Calculated properties

Q: What does r²SCAN give for V$_{2}$OH$_{2}$F$_{2}$ (space group C2/c)?
A: The total magnetic moment per atom is 0.57 Bohr magnetons per atom.

Task: estimate the MS-B86bl result for NpFe2 (space group Fd-3m) (remark: doubtful).
Answer: total magnetic moment per atom 0.02 Bohr magnetons per atom
When NpFe2 (Fd-3m) is measured, the saturation moment per atom is 0.867 μB (cubic Laves phase (MgCu2 type), magnetization).

Task: estimate the AM05 result for FeRh$_{4}$La$_{2}$P$_{3}$ (space group P-4m2).
Answer: total magnetic moment per atom 0.29 Bohr magnetons per atom

Task: estimate the rSCAN result for PdMn (space group P4/mmm) (uniaxial [001] strain of +1.5%, laterally clamped).
Answer: total magnetic moment per atom 0.00 Bohr magnetons per atom

Task: estimate the vdW-DF-C09 result for FeCo8 (space group I4/mmm).
Answer: total magnetic moment per atom 1.72 Bohr magnetons per atom

Q: What does r²SCAN give for FeNaH$_{3}$ (space group P6$_{3}$/mmc) (spin-parallel state)?
A: The total magnetic moment per atom is 0.39 Bohr magnetons per atom.

Q: What does PBEsol give for Ni$_{3}$Fe$_{2}$Mn$_{2}$ (space group Imm2) (remark: doubtful)?
A: The total magnetic moment per atom is 0.22 Bohr magnetons per atom.

Task: estimate the optB88-vdW result for Mn3Al5 (space group Cmmm).
Answer: total magnetic moment per atom 0.00 Bohr magnetons per atom

Task: estimate the HSEsol result for NiCa$_{2}$N$_{2}$ (space group I4/mmm).
Answer: total magnetic moment per atom 0.00 Bohr magnetons per atom

Q: What does r²SCAN give for InMoMg$_{2}$O$_{6}$ (space group R3) ((0001) in-plane biaxial strain of +2%)?
A: The total magnetic moment per atom is 0.10 Bohr magnetons per atom.

Q: What does r²SCAN give for ScNdOS$_{2}$ (space group P4/nmm)?
A: The total magnetic moment per atom is 0.58 Bohr magnetons per atom.

Task: estimate the BEEF-vdW result for Ir2Ni12CuAg (space group Cmmm).
Answer: total magnetic moment per atom 0.53 Bohr magnetons per atom